First-principles data

When Cmcm BaPd(010) on Pnma SrY2O4(100), fit 3 is calculated with r2SCAN+rVV10 (remark: this method failed a lab check: work of separation), the work of separation is 0.751 J m-2.
We ran r2SCAN+rVV10 with HSE06 band edges on Fm-3m Cu(111) on P-3m1 ZrSe2(0001) (remark: this method failed a lab check: a barrier's change between two metals on one substrate) and found that its n-type Schottky barrier is 0.142 eV and its p-type Schottky barrier is 0.703 eV.
We ran HSE06 + spin-orbit coupling on the GaSb/In<sub>0.75</sub>Ga<sub>0.25</sub>As<sub>0.75</sub>Sb<sub>0.25</sub> heterojunction, coherently strained to (001)-oriented GaSb and found that its CBM of In<sub>0.75</sub>Ga<sub>0.25</sub>As<sub>0.75</sub>Sb<sub>0.25</sub> relative to GaSb is -0.805 eV, its VBM of GaSb relative to In<sub>0.75</sub>Ga<sub>0.25</sub>As<sub>0.75</sub>Sb<sub>0.25</sub> is 0.326 eV, its calculated E<sub>g</sub>(GaSb) is 0.589 eV and its calculated E<sub>g</sub>(In<sub>0.75</sub>Ga<sub>0.25</sub>As<sub>0.75</sub>Sb<sub>0.25</sub>) is 0.110 eV.
We ran r2SCAN+rVV10 on Fm-3m Al(110) on Im-3 IrP3(110), fit 2 and found that its minimum atom–atom distance between film and substrate is 2.30 Å and its interface dipole Δ is 0.0549 eV.